Simulation summary

Within r2SCAN, Li at the Zn position (LiZn) in SnInZn (No. 216) (on 1 of 8 sublattice sites) is found to have a density of electronic states g(E) within roughly 0.4 eV on either side of the Fermi level of 0.383 states/eV per atom. InAlScTe4 (No. 74) was studied in BEEF-vdW, where its computed bandgap energy equals 0.00 eV. Within r2SCAN+SOC, In at the Cu position (InCu) in chalcopyrite AlCuSe2 (with 25% indium) is found to have a computed largest energy gap near the Fermi level of 0.220 eV and a computed HOMO-LUMO energy gap ΔEHL of 0.000 eV. As measured, undoped AlCuSe2 (chalcopyrite, I-42d) has a band gap of 2.71 eV. Within PBEsol, Cu3CoY8S4 (No. 8) is found to have an E_form of -1.21 eV atom⁻¹. The (110) facet of InRuZr (No. 63) (8.1-Å-thick slab) was studied in PBEsol, where its WF equals 3.40 eV. Fe substituting for Ta in 2H-TaSe2 (P63/mmc) (1 in 8) was studied in rVV10, where its lattice parameter along the a axis equals 3.470 Å, its lattice parameter c equals 12.99 Å, its mean dopant-site bond length (CN = 6) equals 2.517 Å and its ΔV_atom/V_atom equals -2.021 %. A sheet of H3CdSI3 (P1) (2 layers) was studied in r2SCAN+rVV10 (remark: doubtful), where its CBM depth below vacuum equals 2.99 eV. Ti4AgAl5 (P4/mmm) was studied in PET-MAD-S 1.6 (machine-learned potential), where its minimum optical phonon frequency ω_min at the Γ point (imaginary modes negative) equals 62.08 1/cm. Within r2SCAN, Te at the Se position (TeSe) (site 1 of 2) in CuBSe2 (No. 33) (on 1 of 16 sublattice sites) is found to have a ΔE_sub of 0.84 eV. Ca5SrO6 (No. 12) was studied in PBEsol, where its E_form equals -3.01 eV atom⁻¹. Within rVV10, a 2D form of VZr2Se6 (No. 148) (2-layer stack) is found to have a density of electronic states g(E) within roughly 0.2 eV on either side of the Fermi level of 0.536 states/eV per atom, a spin polarisation near the Fermi level of 85.40 % and a largest local spin magnetic moment μ_spin of 1.252 μ_B. Pd at the Ge position (PdGe) in chalcopyrite MgGeP2 (on 1 of 10 sublattice sites) was studied in LDA (remark: doubtful: it includes the strain energy of another functional's geometry), where its ΔE_sub equals 1.67 eV. Within r2SCAN, Hg substituting for Al in BaAlBO3F2 (P-62c) (1 in 6) is found to have a lattice parameter along the a axis of 4.914 Å, a lattice parameter c of 9.548 Å, a mean dopant-site bond length (CN = 5) of 2.204 Å and a ΔV_atom/V_atom of 3.021 %. Fe at the Al position (FeAl) in MoSi2-type AlAu2 (on 1 of 9 sublattice sites) was studied in r2SCAN, where its lattice parameter along the a axis equals 3.319 Å, its lattice parameter c equals 8.899 Å, its mean dopant-site bond length (CN = 14) equals 2.935 Å and its ΔV_atom/V_atom equals -0.240 %. Within HSE12s, Cu3MgBa2As4 (No. 115) is found to have a density of electronic states g(E) within roughly 0.4 eV on either side of the Fermi level of 0.161 states/eV per atom. Ga2In5Sb7 (No. 119) was studied in PBEsol, where its computed HOMO-LUMO energy gap ΔEHL equals 0.000 eV. Within PET-OMat-S (machine-learned potential), HgCd2S3 (No. 36) is found to have a modulus of rigidity (Hill average) of 16.69 GPa, a Hill Young's modulus EH of 45.24 GPa, a VRH Poisson's ratio of 0.355, an aggregate compressional wave velocity VP of 3.687 km s⁻¹, a shear sound speed (polycrystalline) of 1.749 km s⁻¹ and a Debye temperature derived from elastic moduli of 196.6 K. The (100) facet of Ta2Zr3C5 (No. 12) (14.0-Å-thick slab) was studied in r2SCAN, where its WF equals 4.63 eV. Neutral Li at an interstitial site (Li_i) in TiZr2GeO8 (No. 44) (36-atom supercell) was studied in r2SCAN, where its max. displacement of host atoms equals 0.265 Å. The (10-10) surface of MgVN2 (R-3m) (4.2 Å film) was studied in r2SCAN, where its density of electronic states g(E) within roughly 0.2 eV on either side of the Fermi level equals 0.256 states/eV per atom, its spin polarisation near the Fermi level equals 98.82 % and its largest local spin magnetic moment μ_spin equals 1.073 μ_B. The (11-20) facet of ordered AlP0.25As0.75 (No. 156) (9.9-Å-thick slab) was studied in LDA, where its valence band maximum below the vacuum level equals 5.62 eV. Within HSE12, Ti2HfMg3N6 (No. 12) is found to have a directionally averaged hole effective mass (harmonic mean) of 0.423 m0. The (11-20) surface of CdAlAsSe (R3m) (6.2 Å film) was studied in PBEsol+D3, where its valence band maximum below the vacuum level equals 5.30 eV. Within r2SCAN+rVV10, the (10-10) facet of Cu2NiSr (No. 166) (7.1-Å-thick slab) is found to have a WF of 3.61 eV.